We ran scalar-relativistic LDA on a neutral Kr atom interacting with a neutral Xe atom in vacuum (lowest electronic state found, classical scattering by the repulsive part of the potential, by centre-of-mass energy) (remark: the same calculation in r2SCAN missed its lab check on noble gases' repulsion below 80 eV) and found that its momentum-transfer cross section at 100 eV is 5.93 Å², its momentum-transfer cross section at 300 eV is 3.50 Å², its momentum-transfer cross section at 1000 eV is 1.86 Å² and its momentum-transfer cross section at 3000 eV is 0.969 Å².